Within r2SCAN+rVV10, the reaction O-Ta(NMe2)4* + H → O-Ta(NMe2)3* + HNMe2 (ligand's removal by a hydrogen atom; following O-H* + Ta(NMe2)5 → O-Ta(NMe2)4* + HNMe2; the grafted Ta is bonded to one O of the surface) on alpha-cristobalite SiO2 (101) surface, single silanol coverage 4.9 /nm² (slab model with a 1.63 nm² lateral cell) (remark: not checked against measurements; other bonds change too) is found to have a barrier for the back reaction of the adsorbed products of 1.29 eV and an energetic span δE, max(Ej − Ei) with state j after state i, desorption included of 0.87 eV.
Within HSE, a Co substitutional on Si (CoSi) in 4H-silicon carbide (4H polytype, charge -2, spin 3/2, on the hexagonal site of Si, about C3v symmetry, nucleus: Si with 4 C at 1.83 to 1.90 Å, 3.07 Å from the atom with the most spin, mean of 3 alike) (remark: the isotropic part lacks core polarization) is found to have a Si-29 contact hyperfine constant of -2.49 MHz and an axial spin-dipolar term b of the ²⁹Si A-tensor (A∥ = a_iso + 2b) of -0.40 MHz.
Within r2SCAN+rVV10, (La, V) co-doped monoclinic ZrO2 (P21/c) with 6.25% La and 6.25% V on the cation sites (zero stress, one Zr28La2V2O64 special quasirandom structure (SQS)) is found to have an ECN(O) of 3.1 and a mean bond distance of O to its bonded neighbours of 2.104 Å.
A N–Si defect pair (NGe–SiGe) in diamond-cubic germanium in Fd-3m (at the measured lattice, charge +1, C3v symmetry, local vibrational mode: the 2nd highest of 4, shared by the defect's N and Si, 2-fold degenerate) was studied in r²SCAN, where its harmonic frequency equals 400 1/cm, its harmonic wavenumber for a supercell of 64 lattice sites with single-k-point sampling equals 400 1/cm, its harmonic vibrational frequency with silicon-30 substituted for the defect's silicon-28 atom equals 394 1/cm and its localised-mode wavenumber in the harmonic approximation for ¹⁵N rather than ¹⁴N on the defect's N site equals 395 1/cm.
An O atom (bonded to 3 In and 1 Ga at 1.85 to 2.58 Å) in amorphous indium gallium zinc oxide with an atomic ratio of In:Ga:Zn = 2:1:1 (quenched sample no. 7, free of defects) was studied in r²SCAN (remark: such values missed their lab check; a learned potential made the glass; the sign means little, as η is near 1), where its ¹⁷O QCC (C_Q) equals 2.13 MHz and its asymmetry ηQ of the quadrupole coupling tensor equals 0.97.
Within B2GP-PLYP-D3(BJ)//ωB97X-D3(BJ), the gas-phase dissociative electron attachment e⁻ + BMe2(iPr) → BMe(iPr)⁻ + CH3 (remark: not checked against measurements) is found to have a thermodynamic threshold energy at 0 K of 4.28 eV.
H interstitial in amorphous In-Ga-Zn-O (In:Ga:Zn = 1:1:4) (EF = E_CBM, μ = ½E(H2)) was studied in HISS (remark: a learned potential made the glass; not checked against measurements), where its formation energy standard deviation among defect sites, charge +1 equals 0.27 eV and its SD over sites of the formation energy E_f in the -1 charge state (non-hydride configurations excluded at -1) equals 0.36 eV.
Within transition-state theory on optB88-vdW//r2SCAN+rVV10, the reaction O-H* + TiCl4 → O-TiCl3* + HCl on Cu2O(100) with a bridging OH density of 5.6 nm⁻², as a model of the native oxide on Cu (supercell area 1.43 nm², p_gas = 10 Pa) (remark: r2SCAN+rVV10 missed its lab check on sticking probabilities; with estimated vibrations) is found to have a log10 of the reactive sticking coefficient at 250 °C of 0.0.
Within LAK on r2SCAN geometries, an O atom (bonded to 2 In and 2 Zn at 2.02 to 2.12 Å) in amorphous In-Ga-Zn oxide (In:Ga:Zn = 4:2:3) (defect-free, quenched sample 1) (remark: such values missed their lab check; a learned potential made the glass) is found to have a ¹⁷O QCC (C_Q) of 2.13 MHz.
Within ωB97M-V/SMD//B3LYP-D4 with 12 explicit outer waters and a learned potential's vibrations, the aqueous conversion of [SiF2(OH)2(H2O)] (trigonal bipyramidal, singlet) to [SiF2(OH)2] (tetrahedral, singlet) (balanced with H2O(l)) (remark: not checked against measurements; unsure by about 10 kJ/mol) is found to have a Gibbs energy change under standard-state conditions at 25 °C of 7.0 kJ mol⁻¹.
the sublimation 1/2 Ga2(C5H10N)2H4(s) → GaC5H12N(g) (C5H10N has SMILES C1CC[N-]CC1) (molecular crystal, space group P21/c, Z = 2 in the primitive cell) was studied in rev-vdW-DF2 (remark: this method missed its lab check on differences between like compounds; this functional's sublimation energies depend on the pseudopotentials), where its static sublimation energy without vibrational contributions equals 141.3 kJ mol⁻¹ and its ΔH_sub(298 K) equals 135.3 kJ mol⁻¹.
Within HSE, the O-site N dopant in low-density a-InGaZnO4 (5.53 g/cc) (parent site O, CN = 3: Ga (1.85 Å), Zn (1.87 Å), Zn (1.97 Å)) (remark: a learned potential made the glass; not checked against measurements, and a related check on crystals missed; a single hole may be bound too weakly; one site in one model) is found to have a donor ionization energy (+1/0) of 0.95 eV, a (0/-1) defect level below the bottom of the conduction band of -0.04 eV, a (+1/0) defect level above the top of the valence band of 1.66 eV and an acceptor ionization energy (0/-1) of 2.65 eV.
Within DD-r2SCAN, W_i migration in wurtzite gallium nitride in P6_3mc (path: the lowest for long-range travel within one plane, charge +3) (remark: not checked against measurements) is found to have a diffusion energy barrier of 1.43 eV and a ΔVm (> 0 if the migration barrier rises under compression) of 1.4 Å^3.
Within r²SCAN, a Sb–vacancy defect pair (SbSn–VO) in rutile tin dioxide in P4_2/mnm (charge +1, atom: Sb with 5 O at 2.07 to 2.13 Å, part of the defect) (remark: the vacancy's electrons may be shared out unevenly) is found to have a ground-state Bader charge of Sb of 2.12 e.
the gas-phase reaction MoH2Cp2 + SiCl(OSiH3)3 → MoH2CpCl + Si(OSiH3)3(cyclo[CHCHCHCHCH]) (second reactant: a molecular model of a chloride; surface modeled: silica) was studied in PW6B95-D3(BJ)//ωB97X-D3(BJ) (remark: not checked against measurements; the saddle lies below the separated products), where its activation enthalpy ΔH‡ at 298 K for the singlet pathway from isolated reactants equals 172.9 kJ mol⁻¹.
An O atom (bonded to 2 In and 2 Zn; 3.06 Å from the defect) at interstitial H (charge -1; as H on metal; nearest metals Zn at 1.7 Å, Zn at 1.7 Å, Zn at 2.7 Å, In at 2.9 Å and Zn at 3.0 Å) in amorphous In-Ga-Zn oxide (In:Ga:Zn = 1:1:2) was studied in LAK on r2SCAN geometries (remark: such values missed their lab check; a learned potential made the glass; usually not the lowest form at this charge), where its ¹⁷O QCC (C_Q) equals -3.45 MHz.